* Ca2Al2S5 [P-3m1], on the lattice of Ca2Al2Se5: r2SCAN+D3(BJ) orientationally averaged effective hole mass (harmonic average) 0.868 mₑ, elastic stiffness constant C11 68.12 GPa, elastic stiffness constant C12 17.99 GPa, elastic stiffness constant C13 -4.60 GPa, elastic stiffness constant C33 -10.18 GPa
* NaCrSe2 [P-3m1, No. 164]: MGGAC orientationally averaged effective hole mass (harmonic average) 0.689 mₑ, maximum site-projected spin moment 3.106 Bohr magnetons; vs observed: NaCrSe2 (R-3m): ordered moment = 2.3 μB (for Cr, neutron diffraction)
* Ga5Al2Sb7 [I-4m2, No. 119], uniaxially strained by +1.2% along [001]: PBEsol orientationally averaged effective hole mass (harmonic average) 0.056 mₑ, strain energy per atom 0.692 meV atom⁻¹, tension-positive uniaxial stress 0.692 GPa
* Sn3GeO8 [Pmmm]: r2SCAN orientationally averaged effective hole mass (harmonic average) 1.574 mₑ
* Ag2ZnGa2S5 [Cm], -1.5% biaxial strain in the (001) plane: r2SCAN orientationally averaged effective hole mass (harmonic average) 0.801 mₑ, strain energy per atom 2.714 meV atom⁻¹, half-trace of the in-plane stress tensor (compression negative) -1.342 GPa
* HgZnSSe [R3m]: PBEsol (remark: doubtful: the gap is so narrow that the bands may be inverted) orientationally averaged effective hole mass (harmonic average) 0.078 mₑ
* SrZrTi2O7 [C2, No. 5]: HSE06 (remark: doubtful) orientationally averaged effective hole mass (harmonic average) 3.330 mₑ
* Al3B2As5 [Imm2, No. 44], lattice fixed to that of Ga3B2As5: r2SCAN orientationally averaged effective hole mass (harmonic average) 0.230 mₑ
* C6H8B2O4 [P-1], -1.2% biaxial strain in the (010) plane: HSE06+D3 (remark: doubtful) orientationally averaged effective hole mass (harmonic average) 1.600 mₑ
* RbPbRhF6 [F-43m, No. 216]: r2SCAN (remark: doubtful) orientationally averaged effective hole mass (harmonic average) 5.570 mₑ
* C5FeO5 [C2/c]: rVV10 (remark: doubtful) orientationally averaged effective hole mass (harmonic average) 5.859 mₑ
* C4Br2F6Te [C2/c, No. 15], 6 GPa: rVV10 orientationally averaged effective hole mass (harmonic average) 1.604 mₑ